Computed values

Hf4C2AsP (space group P-6m2) was studied in r²SCAN, where its states at the Fermi level equals 0.41 per eV per atom.